Ag2ZnSiS4 (space group I-42m, No. 121) by LDA => hole effective mass (harmonic mean over directions) 1.003 m_0